First-principles data

AgSn4Te4I (I4/m, no. 87) / r2SCAN+rVV10 / atomic volume 31.3 Å3/atom
Be(OH)F (R3, no. 146) / r2SCAN+rVV10 / atomic volume 9.4 Å3/atom